Calculated properties

| Crystal | Symmetry | System | Functional | Result |
|---|---|---|---|---|
| B3P2As | P3m1 | neutral As vacancy, 24-atom cell, from the pure elements | MACE-MPA-0 (machine-learned potential) | formation energy 3.3 eV |
| LaRhPdGa2 | #119 | Ag substitutional on Pd (Ag_Pd), substitution level 1/5 | HSE | substitution energy 1.8 eV |